Computed values

DFT-r2SCAN predicts that CaO<sub>6</sub>Pb<sub>2</sub>Pu (#14) has a magnitude of m<sub>s</sub>(Pu) with SOC of 1.76 μ_B and a spin contribution to the total magnetic moment with SOC of 1.88 μB per formula unit.
DFT-r2SCAN predicts that Al<sub>2</sub>GeLa<sub>6</sub> (#189) has a worst-axis ρ<sub>0λ</sub> of 53.2 ×10⁻¹⁶ Ω m² and a current spin polarisation P of 87 %.